Calculated properties

formula, system, functional, remark, largest H-Si-N angle (at the central atom) [degrees]
gaseous SiH3(NSi2H6)⁻, "doublet, anion of: trisilylamine (TSA)", ωB97X-D3(BJ), the ion is at best metastable, 109